Formula; Symmetry; Theory; Result
intermetallic Ca5MgGa4; P4/mmm, no. 123; DFT (r2SCAN); "Im ε_inter at ħω = 3 eV 7.2; Im ε_inter at ħω = 5 eV 3.9"
intermetallic Hf2TaZn6; P6/mmm, no. 191; DFT (r2SCAN); "Fermi-level DOS projected onto Hf 5d orbitals (per eV per Hf atom) 1.44; Fermi-level DOS projected onto Ta 5d orbitals (per eV per Ta atom) 1.07; Fermi-level DOS projected onto Zn 3d orbitals (per eV per Zn atom) 0.023"